Simulation summary

wolframite-type magnesium tungstate in P2/c (-1% uniaxial strain along [010]) was studied in TM (remark: doubtful), where its directionally averaged hole effective mass (harmonic mean) equals 3.583 m0.
trigonal Zn3Be3Se5Te in P3m1 was studied in SevenNet-0 (machine-learned potential), where its lowest zone-centre optic mode frequency (negative when imaginary) equals 29.64 cm-1.
Within DFT (PBEsol), cubic Co6Hf2B in Fm-3m (-1.5% biaxial strain in the (001) plane) is found to have a V/N of 11 Å3/atom.
tetragonal AlInCo4Ti2 in P4/mmm was studied in DFT (PBEsol), where its V/N equals 13 Å3/atom.
Within DFT (PBEsol), tetragonal WHg2MgN4 in I-42m is found to have a V/N of 15 Å3/atom.
LaTeO in Cmce (+1.5% biaxial strain in the (001) plane, other dimensions held) was studied in SevenNet-l3i5 (machine-learned potential), where its energy relative to the unstrained structure equals 4.920 meV atom⁻¹ and its average in-plane normal stress (+ tensile, − compressive) equals 2.170 GPa.
Within HSE06 hybrid DFT, monoclinic Ni5Pt3Ge3Si5 in Cm is found to have a formation enthalpy of -0.6 eV/atom.
InGaAl4As4P2 in Cm (on the lattice of InGaAl4Sb4P2) was studied in DFT (PBEsol), where its 50th-percentile optical transition energy equals 3.466 eV.